DFT results

| Compound | Space group | System | Theory | Result |
|---|---|---|---|---|
| Ni8PtFe3 | P2/m, monoclinic | neutral antisite Pt on the Ni sublattice (PtNi) (site 5 of 5), 24-atom simulation cell | r2SCAN | density of states within about 0.4 eV of the Fermi energy 0.627 states/eV per atom; degree of spin polarisation around EF -56.45 %; cell spin magnetic moment 30.72 μ_B; maximum local spin moment 3.189 μ_B |
| Sn2PtTi6 | P-62m, hexagonal | Sn-site Pb (PbSn), 1 in every 6 substituted | r2SCAN | density of states within about 0.4 eV of the Fermi energy 0.979 states/eV per atom |
| InTiHfN | P-3m1, trigonal | neutral antisite Ti on the In sublattice (TiIn), 32-atom simulation cell | r2SCAN | density of states within about 0.4 eV of the Fermi energy 0.500 states/eV per atom |
| Nb2S | C2/m, monoclinic | - | r2SCAN+SOC | density of states within about 0.4 eV of the Fermi energy 0.546 states/eV per atom |